Q: What does SG4 give for the (101) surface plane of ScMo<sub>2</sub>Al<sub>4</sub> (space group No. 139) (12.3 Å film)?
A: The work function is 4.5 eV.

Q: What does BEEF-vdW give for the (010) surface plane of Sc<sub>6</sub>As<sub>2</sub>S (space group No. 12) (3.7 Å film)?
A: The work function is 3.1 eV.